Simulation summary

| compound | symmetry | system | method | remark | result |
|---|---|---|---|---|---|
| Rh8LaMg3 | Cm | - | HSE06 | - | N(E) within ~0.4 eV of EF 0.566 states/eV per atom |
| BiMg2N | R-3m | - | PBEsol | - | N(E) within ~0.4 eV of EF 0.138 states/eV per atom |
| Cu2Ag | Fd-3m | Au substitutional on Ag (AuAg), 1 in 8 | LDA | - | N(E) within ~0.4 eV of EF 0.314 states/eV per atom |
| cobalt cyanamide (CoCN2) | P63/mmc | neutral antisite N on the C sublattice (NC), 32-atom cell | r²SCAN+rVV10 | - | N(E) within ~0.4 eV of EF 0.318 states/eV per atom |
| TaTiSr2O6 | Fm-3m | neutral N interstitial (N_i), 30-atom cell | r2SCAN | - | N(E) within ~0.4 eV of EF 0.312 states/eV per atom |
| Al5Mo | P6322 | In substitutional on Al (InAl) (site 2 of 3), 1 in 30 | TM | - | N(E) within ~0.4 eV of EF 0.198 states/eV per atom |
| CrPbCs2Cl6 | I4/m | Ag substitutional on Pb (AgPb), 1 in 4 | PBEsol | - | N(E) within ~0.4 eV of EF 0.183 states/eV per atom; spin polarisation in the vicinity of the Fermi level 100 %; net spin magnetic moment per cell 15 μB; largest local spin magnetic moment μ_spin 3.326 μB |
| GaNiIr2 | Fm-3m | Fe substitutional on Ir (FeIr), 1 in 16 | r2SCAN | - | N(E) within ~0.4 eV of EF 0.548 states/eV per atom; spin polarisation in the vicinity of the Fermi level -45.83 %; net spin magnetic moment per cell 17.1 μB; largest local spin magnetic moment μ_spin 3.041 μB |
| TaHfCN | P3m1 | B substitutional on C (BC), 1 in 9 | r2SCAN | - | N(E) within ~0.4 eV of EF 0.172 states/eV per atom |
| HgCdOSe | Pca21 | Cu substitutional on Hg (CuHg), 1 in 8 | optB88-vdW | - | N(E) within ~0.4 eV of EF 0.266 states/eV per atom |
| Cu2TiZrSi4 | P4mm | neutral antisite Cu on the Zr sublattice (CuZr), 32-atom cell | PBEsol | - | N(E) within ~0.4 eV of EF 0.373 states/eV per atom |
| Pd9Nb2Y | I4/mmm | Co substitutional on Pd (CoPd) (site 1 of 4), 1 in 18 | r2SCAN | - | N(E) within ~0.4 eV of EF 0.438 states/eV per atom; spin polarisation in the vicinity of the Fermi level -11.00 %; net spin magnetic moment per cell 1.728 μB; largest local spin magnetic moment μ_spin 1.887 μB |
| Hf3Zr3CoSb2 | P-62m | - | HSE06 | - | N(E) within ~0.4 eV of EF 0.535 states/eV per atom |
| TiCrIr6 | P4/mmm | - | r2SCAN | - | N(E) within ~0.4 eV of EF 0.743 states/eV per atom; spin polarisation in the vicinity of the Fermi level 26.68 %; largest local spin magnetic moment μ_spin 2.188 μB |
| RuWGe2 | Fm-3m | neutral antisite W on the Ru sublattice (WRu), 32-atom cell | WC | - | N(E) within ~0.4 eV of EF 0.836 states/eV per atom |
| FeTiK2O6 | P4mm | neutral missing O atom (VO) (next to 1 Fe), 40-atom cell | r2SCAN | doubtful | N(E) within ~0.4 eV of EF 0.156 states/eV per atom; spin polarisation in the vicinity of the Fermi level 33.79 %; net spin magnetic moment per cell 11.65 μB |